Computed values

Calculations on the (010) surface of MnP-type PdSi (space group Pnma) (5.2 Å film) with DFT (PBEsol) yield a ⟨d_NN⟩ of 2.386 angstrom, a separation of the film's two opposite outermost atomic planes of 3.160 angstrom and a minimum nearest-neighbour distance of 2.380 angstrom.